Calculated properties

| compound | space group | theory | average electron effective mass [m_e] |
|---|---|---|---|
| K2PtSb2 | Cmcm | HISS | 0.20 |